When Cs3K3O2Br2 (space group Fmmm, No. 69) (same cell size and shape as Cs3Rb3O2Br2) is calculated with HSE06@PBE, the calculated direct band gap is 1.705 eV.

We ran vdW-DF on Na4NCl (space group P-6m2, No. 187) (remark: doubtful: it includes the strain energy of another functional's geometry) and found that its E_form is -0.48 eV per atom.

When TaWSi2 (space group Pmmm) (at 3 GPa) is calculated with DFT-LDA, the V/N is 14.3 Å³/atom.

We ran GGA-PBE on Mo3P (space group I-42m) (+1.6% uniaxial strain along [100], other dimensions held) and found that its density of states N(E) averaged over approximately EF ± 0.4 eV is 0.695 states/eV per atom.